DFT results

With r²SCAN+rVV10, we obtain for a rocksalt SrO/BaO (001) superlattice (2 and 1 cation planes in turn, stress-free) (remark: not checked against measurements) an energy relative to 0.667 rock-salt SrO + 0.333 rock-salt BaO of 73.3 meV per formula unit.